First-principles data

crystal	space group	system	method	result
LaO2	I41/amd	-	DFT-PBEsol	mean density of states in a window of roughly ±0.2 eV centred on E<sub>F</sub> 1.421 states/eV per atom; relative energy vs. the Immm polymorph 423.0 meV atom⁻¹
HgO	P63mc	on the lattice of CdO	SCAN+rVV10	mean density of states in a window of roughly ±0.2 eV centred on E<sub>F</sub> 0.080 states/eV per atom
TiVP	P-62m	-	HISS	mean density of states in a window of roughly ±0.2 eV centred on E<sub>F</sub> 0.869 states/eV per atom
Sr2NbO4	I4/mmm	+2% uniaxial strain along [110], other dimensions held	DFT-HSE06	mean density of states in a window of roughly ±0.2 eV centred on E<sub>F</sub> 0.284 states/eV per atom; strain energy E<sub>s</sub> 3.586 meV atom⁻¹; uniaxial tensile stress (negative in compression) 3.854 GPa
CuNiZn<sub>2</sub>	#123	-	PBEsol+SOC	mean density of states in a window of roughly ±0.2 eV centred on E<sub>F</sub> 0.403 states/eV per atom
CrNi<sub>2</sub>Ag	#123	-	DFT (LDA)	mean density of states in a window of roughly ±0.2 eV centred on E<sub>F</sub> 0.875 states/eV per atom; Fermi-surface average of v<sub>F</sub> 3.091 10⁵ m/s
W<sub>2</sub>MoNi	#123	-	DFT-r2SCAN	mean density of states in a window of roughly ±0.2 eV centred on E<sub>F</sub> 0.782 states/eV per atom; Fermi-surface average of v<sub>F</sub> 5.311 10⁵ m/s; unscreened plasma energy averaged over polarisation directions 7.037 eV; ab-plane unscreened plasma frequency 7.086 eV; free-carrier plasma energy in the c direction 6.938 eV; (ρλ)_avg over directions 6.271 10⁻¹⁶ Ω m²
TaW<sub>4</sub>	#166	+2% (11-20) biaxial strain	DFT-r2SCAN	mean density of states in a window of roughly ±0.2 eV centred on E<sub>F</sub> 0.366 states/eV per atom; strain energy E<sub>s</sub> 18.17 meV atom⁻¹; average in-plane normal stress (+ tensile, − compressive) 8.916 GPa